Calculated properties

orthorhombic Al4TaTi [#74], (100) plane strained biaxially by +2.4% by PBEsol -> longest Ta bond length in the first coordination shell 3.107 angstrom, lattice strain perpendicular to the (100) planes -1.811 %
tetragonal MoCr3O12 [#99] by r2SCAN -> volume per atom 13.8 Å^3/atom
trigonal PbSnZnBr6 [#149], at 8 GPa by PBE+D3 -> theoretical bandgap energy 0.66 eV
bronze-phase titanium(IV) oxide by LDA -> effective mass of electrons 1.95 m₀; vs experimental value: TiO2 (anatase, I41/amd): electron mass = 1 m_e (smallest effective mass, slightly oxygen-deficient)
orthorhombic Al2GaCo2Pt [#65] by PBE -> enthalpy of formation -0.55 eV atom⁻¹
Zn3S2Se [Cm] by WC -> theoretical bandgap energy 1.57 eV
pyrochlore AgTaO3 [Fd-3m] by GLLB-SC -> theoretical E_g (direct) 3.152 eV
trigonal Cd2BeS2Se [#156] by r2SCAN -> effective mass of electrons 0.18 m₀
tetragonal SnCO4 [#82] by PBE -> theoretical bandgap energy 2.60 eV
L12 Pt3Ni [#221] by r2SCAN (remark: not the ground state; without LO-TO splitting) -> highest phonon wavenumber at q = 0 (without LO–TO splitting) 204 cm-1
bcc Fe [Im-3m], started as Fmmm by EAM (force field) -> bulk modulus K 179 GPa; vs experimental value: bulk modulus = 168 GPa (bcc)
trigonal CrHfO2 [#150] by PBEsol -> theoretical bandgap energy 0.00 eV
W2S3Te, two-dimensional (2D) nanosheet by PBE -> theoretical bandgap energy 1.56 eV
orthorhombic InAl3P4 [#38], under uniaxial strain of +1.5% in the [100] direction by PBE -> volume per atom 22.3 Å^3/atom
face-centered cubic zirconium by EAM (force field) -> VRH shear modulus G 27.69 GPa, polycrystalline Young's modulus (Hill) 75.39 GPa, stiffness matrix element C11 107.7 GPa, stiffness matrix element C12 81.94 GPa, stiffness matrix element C44 45.98 GPa, Poisson's ratio (Voigt–Reuss–Hill average) 0.361; vs experimental value: Zr (P63/mmc): shear modulus = 36.1 GPa (low reliability), Young's modulus = 90 GPa; Zr (alpha, hcp, P63/mmc): Poisson's ratio = 0.34
orthorhombic Pd2Pt [#65] by WC -> relative energy vs. I4/mmm ordering -5.401 meV atom⁻¹
trigonal MoSi4C5 [#156], under uniaxial strain of +2.4% in the [11-20] direction by PBE -> mean density of states in a window of roughly ±0.2 eV centred on E_F 0.161 states/eV per atom
trigonal Al3Ga2InN6 [#156] by PBE (remark: doubtful) -> static dielectric constant κ 10.3
hexagonal Ti4SiPd [#187], keeping the Ru4SiPd lattice by WC -> mean density of states in a window of roughly ±0.2 eV centred on E_F 0.807 states/eV per atom
zinc-blende InP [F-43m] by PW91 -> bulk modulus K 60 GPa; vs experimental value: bulk modulus = 71 GPa (cubic)
tetragonal Hg2SSe [#115] by PET-MAD-S 1.6 (machine-learned potential) -> volume per atom 27.9 Å^3/atom
trigonal Ir2Ru [#164] by SevenNet-l3i5 (machine-learned potential) -> enthalpy of formation -0.01 eV atom⁻¹
monoclinic Ru5Nb3MoTi [#6] by PBE -> minimum first-shell distance around Mo 2.565 angstrom, longest Mo bond length in the first coordination shell 2.658 angstrom
AlBAs2, two-dimensional (2D) nanosheet by HSE06@PBE -> theoretical E_g (direct) 2.200 eV
AuTlTe2 [I-4m2], -2.25% biaxial strain in the (001) plane by MACE-MPA-0 (machine-learned potential) -> lowest zone-center optical phonon frequency (negative if imaginary) 25.80 cm-1
tetragonal HgLa4ZnSe8 [#82], (001) plane strained biaxially by +2% by PBE -> a 10.19 angstrom, c 8.907 angstrom, density ρ 5.218 g/cm^3, average nearest-neighbor distance 2.749 angstrom, minimum first-shell distance around Hg 2.737 angstrom, longest Hg bond length in the first coordination shell 2.737 angstrom
ScCu3In2O6 [C2/m], +1.5% uniaxial strain along [010], other dimensions held by PBEsol -> average nearest-neighbor distance 1.911 angstrom, minimum first-shell distance around O 1.822 angstrom, longest O bond length in the first coordination shell 1.831 angstrom
wurtzite boron monophosphide by PET-MAD-S 1.6 (machine-learned potential) -> enthalpy of formation -0.48 eV atom⁻¹; vs experimental value: BP (cubic, F-43m): formation enthalpy = -27.6 kcal/mol, or -0.598 eV/atom (298 K)
orthorhombic Nb2SrLi2O7 [#63], +1.5% biaxial strain parallel to (001), zero out-of-plane strain by HSE06@PBE -> theoretical bandgap energy 3.67 eV
orthorhombic GeSi2O6 [#21] by PBE -> effective mass of electrons 0.54 m₀
monoclinic TiSnS2Se2 [#10] by LDA (remark: without LO-TO splitting) -> highest phonon wavenumber at q = 0 (without LO–TO splitting) 338 cm-1
orthorhombic SnZrO4 [#65] by HSEsol -> theoretical E_g (direct) 3.652 eV